First-principles data

r2SCAN+rVV10 gives KYZnSe3 (space group Cmcm) a calculated bandgap of 2.51 eV.